Computed values

- tetragonal Sr2TaVO6 (P4/mbm, No. 127): r²SCAN+U largest atomic moment 1.43 μB, magnetisation 0.00 T, lead of parallel spins over the best other order -81 meV per magnetic atom
- orthorhombic Ag2In (Pnma, No. 62), spin-unpolarized: r2SCAN meta-GGA volume 18.9 Å³ per atom
- Sr8Rh5 (Pm-3m): r2SCAN meta-GGA formation energy -0.10 eV per atom
- monoclinic CoMnO(AsO4) (C2/c, No. 15): PBE+U magnetic moment 0.88 μB per atom
- K2SnBr6 (P21): DFT (PBEsol) density 3.66 g/cm³; vs experimental value: K2SnBr6 (phase not stated): density 3.783 g/cm³
- monoclinic Rh3IrBiSb3 (Pm, No. 6): r2SCAN meta-GGA volume 19.2 Å³ per atom
- monoclinic Cr5O4F8 (Cm, No. 8): r²SCAN+U volume 10.8 Å³ per atom
- hexagonal NaPuF4 (P-6, No. 174): r2SCAN meta-GGA density 7.09 g/cm³, energy above competing phases 23 meV/atom, cohesive energy 5.06 eV/atom
- rhombohedral PtIBr (R-3, No. 148): HSE06 hybrid DFT computed least direct gap 2.26 eV, computed band gap with spin-orbit coupling 2.13 eV
- TiSi2O6 (I4/mmm): DFT (PBE) formation energy -2.85 eV per atom
- orthorhombic NiSnSb2 (Immm, No. 71): r2SCAN meta-GGA formation energy -0.11 eV per atom
- orthorhombic ReCl4 (Cmce, No. 64): a test of r²SCAN+rVV10's magnetic order (no splitting calculated) mean altermagnetic splitting in HSE06 0.000 eV
- cubic Ba2LaBiO6 (Fm-3m, No. 225): DD-RSH-CAM with spin-orbit coupling computed excess of the least direct gap over the band gap by DD-RSH-CAM 0.55 eV
- trigonal Cs2LiAlH6 (P-3m1, No. 164): r2SCAN meta-GGA magnetic moment 0.00 μB per atom
- orthorhombic PdGeSe (Pca21, No. 29): r2SCAN meta-GGA density 7.62 g/cm³, energy above competing phases 5 meV/atom, cohesive energy 3.94 eV/atom, states at Fermi level 0.02 per eV per atom
- cubic Be3ReN4 (P-43m, No. 215): r2SCAN meta-GGA density 6.29 g/cm³
- Fe2SiO4 (P21/m): r²SCAN+U density 4.57 g/cm³; vs experimental value: Fe2SiO4 (fayalite, Pnma): density 4.4 g/cm³ (specific gravity)
- tapiolite FeTa2O6: DFT (PBE) largest atomic moment 3.37 μB, magnetisation 0.00 T, lead of parallel spins over the best other order -4 meV per magnetic atom; vs experimental value: ordered moment 4.08 μB (for Fe)
- cubic BaSrTa2O6 (Fm-3m, No. 225): r2SCAN meta-GGA formation energy -3.13 eV per atom
- Sr3PCl3 (Pm-3m): GW (G0W0@r²SCAN) computed band gap 3.44 eV
- Rb2MoO4 (Fddd): r2SCAN meta-GGA computed band gap 5.02 eV
- hexagonal KAu (P63/mmc, No. 194): BEEF-vdW formation energy -0.41 eV per atom
- orthorhombic Rb3NaO2 (Ibam, No. 72): HSE06 hybrid DFT computed band gap 2.39 eV
- monoclinic Nd2O2(SO4) (C2/c, No. 15): r²SCAN+rVV10 (remark: 4f moments left out) magnetic moment 0.00 μB per atom